At the HISS level, a C-vacancy complex in Si (net spin 0 μB at charge 0 and 1 μB at charge -1) (remark: the spin is unsure; may be a broken-symmetry spin state; such values missed their lab check) shows a luminescence band width at 0 K for capture of an electron by the defect with charge 0 of 0.18 eV and a PL FWHM (0 K, hole capture, initial charge -1) of 0.18 eV.

At the optB88-vdW//r²SCAN+rVV10 level, the reaction Hf(NMe2)4 → HfC8H24N4(H)* (in which the surface's O-H bond parts, with what it took from the surface in brackets; Hf(NMe2)4 = tetrakis(dimethylamido)hafnium) at a full inhibitor layer of butylphosphonic acid (bound by BuPO3H2 + OH* → PC4H10O3* + H2O; 3.3 per nm²), less one molecule per cell, on a-HfO₂ slab with 6.7 surface OH per nm² (1.19 nm² cell) (remark: not checked against measurements; one patch of a glass that a learned potential made) shows an energy of the adsorbed products relative to the separated reactants of -1.95 eV.

According to r²SCAN+rVV10, the band of the O-H stretch of hydrogen-bonded OH bonded to Si (one mode per cell) at the reacting site after the step O-H* + O-SiMe2(NMe2)* → (O)2SiMe2* + HNMe2 (earlier: SiMe2(NMe2)2 binds at O-H and loses NMe2 as HNMe2) on a-SiO₂ with 4.1 surface OH sites per nm² (1.5 nm² cell) (remark: such values missed their lab check in r2SCAN+rVV10; one small patch, and a learned potential made the glass; the product may have lower forms) has a harmonic frequency ω of 3561 1/cm and a harmonic vibrational frequency upon H-to-D isotopic substitution of 2595 1/cm.

At the scalar-relativistic r²SCAN level, an isolated neutral Ge–Rb atom pair (lowest electronic state found, classical scattering by the repulsive part of the potential, by centre-of-mass energy) (remark: not checked against measurements) shows a σ_m at 100 eV of 4.41 Å², a σ_m at 300 eV of 2.63 Å², a σ_m at 1000 eV of 1.42 Å² and a σ_m at 3000 eV of 0.747 Å².

According to ωB97M-V//r²SCAN+rVV10, the reaction Hf* + F* + CH4(g) → Hf(CH3)* + HF(g) at the added Hf atom (originally bonded to 6 F) on HfF4(100) with one added HfF4 unit (1.52 nm² cell) (remark: not checked against measurements) has a reaction energy of ligand uptake of 2.30 eV.

At the LAK on r²SCAN geometries level, an O atom (bonded to 2 In and 2 Zn at 1.90 to 2.32 Å) in amorphous indium gallium zinc oxide with an atomic ratio of In:Ga:Zn = 10:1:1 (defect-free, quenched sample 1) (remark: such values missed their lab check; a learned potential made the glass) shows an electric quadrupole coupling constant C_Q of the O-17 nucleus of 1.84 MHz.

According to HSE06 on r²SCAN geometries, an O atom (bonded to 4 In; to 3 In without the defect; 2.98 Å from the defect) at an O vacancy holding one H (charge +1; as H on metal; the missing O was bonded to 1 In and 2 Ga; nearest metals Ga at 1.7 Å, In at 2.2 Å, Ga at 2.8 Å, In at 3.4 Å and Ga at 3.6 Å) in amorphous In-Ga-O with In:Ga = 1:1 (remark: such values missed their lab check; a learned potential made the glass; includes a lasting rearrangement of the glass) has an electric quadrupole coupling constant C_Q of the O-17 nucleus of -3.87 MHz.

According to harmonic transition-state theory on r²SCAN+rVV10//rev-vdW-DF2, the reaction CH3N* → CH3* + N* on Al-terminated Al3Ti(110) (remark: the same calculation in rev-vdW-DF2 missed its lab check on barriers) has a base-10 logarithm of the forward reaction rate constant in s⁻¹ at 200 °C of -6.3, a base-10 logarithm of the forward reaction rate constant in s⁻¹ at 300 °C of -2.8, a base-10 logarithm of the forward reaction rate constant in s⁻¹ at 400 °C of -0.4 and a log10 of the site-normalized backward rate constant in s⁻¹ at unit coverages, 300 °C of -3.2.

At the CCSD(T)//ωB97X-D3(BJ) level, the EI fragmentation Re(OH)₄ + e⁻ → [OH]⁺ + Re(OH)₃ + 2e⁻ (gas phase) (remark: not checked against measurements) shows a 0 K thermochemical threshold energy of 16.38 eV.

At the ωB97X-D3(BJ) level, gaseous MnO(OH)2⁻ (quintet, anion of: dihydroxooxomanganese) shows a Mn Hirshfeld charge of 0.33 e, a Hirshfeld atomic charge of the terminal O on the Mn centre of -0.59 e, a lowest Hirshfeld charge on a single hydroxo ligand of -0.39 e, a max. Hirshfeld charge per OH ligand of -0.34 e, a Hirshfeld N_α − N_β for the Mn atom of 3.75 and an integrated spin density on the monoatomic O ligand of the central Mn (Hirshfeld partitioning) of 0.07.

According to HSE06 on r²SCAN geometries, an O atom (bonded to 2 In, 1 Ga and 1 Zn; 3.84 Å from the defect) at an O vacancy (charge 0; the missing O was bonded to 1 In and 3 Zn; nearest metals In at 1.7 Å, Zn at 2.0 Å, Zn at 2.3 Å, Zn at 2.5 Å and Zn at 3.4 Å) in amorphous indium gallium zinc oxide with an atomic ratio of In:Ga:Zn = 3:1:2 (remark: such values missed their lab check; a learned potential made the glass; it may ionize in a larger cell) has an electric quadrupole coupling constant C_Q of the O-17 nucleus of 3.29 MHz.

At the DFT-PBEsol level, Be₄B (P4/nmm) (r2SCAN structure) shows a ρ₀λ product along a (constant mean free path approximation) of 11.5 ×10⁻¹⁶ Ω m², a c-axis ρ₀λ figure of merit in the constant-mean-free-path approximation of 25.3 ×10⁻¹⁶ Ω m² and a ρ×λ figure of merit (constant mean free path, from the isotropic average of the conductivity tensor) of 14.0 ×10⁻¹⁶ Ω m².

According to r²SCAN+rVV10, the 6-cation-layer unsupported (001) slab of anatase TiO₂ (space group I41/amd) (2×2 cell, with 3 H2O taken up on each face per 57 Å² cell) (remark: this method missed its lab check) has a surface energy σ (mean of both faces, relative to the crystal and free H2O at 0 K) of 0.23 J/m2 and a ΔE_ads per H₂O vs. the bare slab (exothermic if negative) of -1.334 eV.

At the r²SCAN+rVV10//rev-vdW-DF2 level, the reaction MoH2Cp2* → MoHCp2* + H* on Si-terminated tetragonal MoSi2(112) (remark: this method puts whole depositions too far uphill) shows a reaction energy relative to isolated adsorbed species, without coadsorbate interactions of -1.05 eV.

According to transition-state theory on optB88-vdW//r²SCAN+rVV10 (no better than guessing on published processes), the initial uptake of MoCl5 after the inhibitor C6H6 (100 Pa; a full layer wherever it stays) on clean Mo(110) vs. amorphous SiO₂ with 4.1 OH/nm² (precursor at 10 Pa) (remark: r2SCAN+rVV10 missed its lab check on sticking probabilities; first steps on ideal surfaces, not a film's selectivity; one patch of a glass that a learned potential made; the slab has a lower form; this approach missed its lab check on selectivity; uptake on Mo(110) may be too high; uptake on SiO2 may be too low) has a decadic logarithm of the uptake rate ratio r(Mo(110))/r(SiO₂) at 250 °C of 0.0, a decadic logarithm of the uptake rate ratio r(Mo(110))/r(SiO₂) at 400 °C of 0.4 and a decadic logarithm of the uptake rate ratio r(Mo(110))/r(SiO₂) at 550 °C of 0.8.

At the r²SCAN-D4//PBE0-D3(BJ) level, the gas-phase reaction WCl5 + H2O → WCl4(OH) + HCl (remark: not checked against measurements; spin-orbit coupling is treated only roughly) shows a ΔH_rxn at 298 K of -11.6 kJ/mol.